Task: estimate the DFT (PBEsol) result for Ba1 Pb2 Rh3 [P6/mmm].
Answer: mean atomic volume 22 Å³/atom